DFT results

1. Zn2InAl2 (space group I4/mmm), (100) surface, 9.9 Å film: BEEF-vdW WF 4.45 eV